DFT (r2SCAN) run on IrPt2Au (space group R-3m) finished: real part of the dielectric function at 633 nm = -20, imaginary part of the dielectric function at 633 nm = 26